DFT results

crystal; symmetry; case; functional; remark; result
NbTa₁₀; -; slab model of the (001) surface, ~7 Å thick ({510} of the parent cubic lattice), outermost Ta replaced by V; HSE06; -; density of states within about 0.2 eV of the Fermi level 0.723 states/eV per atom
Mo₃Nb₂; P4/mmm; -; r2SCAN+SOC; doubtful: it includes the strain energy of another functional's geometry; formation energy -0.12 eV per atom
scheelite-type O₄ScV(0 0 1) surface; -; 5.3 Å slab; LDA; doubtful: it includes the strain energy of another functional's geometry; surface energy 0.86 J/m²
D019 Co₃Pt(0001) surface; -; 4.1 Å slab; r2SCAN; -; surface energy 2.09 J/m²
AuSiY; P6̄m2; neutral Au monovacancy, pure-element reservoirs, 36-atom supercell; r2SCAN+SOC; -; formation energy 2.45 eV
As₂PSc₄Se; P4/mmm; -; MACE-MPA-0 (machine-learned potential); -; volume 20.0 Å³ per atom
TiPd4; I4/m; neutral Ti-on-Pd antisite, 30-atom cell; HISS; -; density of states within about 0.4 eV of the Fermi level 0.545 states/eV per atom
IrNb₂S₆; C2/m; -; vdW-DF; -; density of states within about 0.2 eV of the Fermi level 0.177 states/eV per atom
F₄OPu₄S₃; I4̄2m; -; HSE06; -; magnetic moment 1.67 μB per atom
Ba₃N₂OZn(1 1 0) surface; P4/mmm; 14.4 Å slab; PBEsol; -; calculated band gap 0.28 eV
Pd₂ScY; Fm3̄m; neutral Pd-on-Y antisite, simulation box of 32 atoms; LDA; -; density of states within about 0.4 eV of the Fermi level 0.631 states/eV per atom
FeNb₂S₆; -; neutral S monovacancy (site 2 of 3) in a sheet, simulation box of 27 atoms; PBEsol; -; "density of states within about 0.4 eV of the Fermi level 0.402 states/eV per atom; spin polarisation near the Fermi level -41.89 %; net spin moment of the cell 6.16 μB; largest spin moment on one atom 2.536 μB"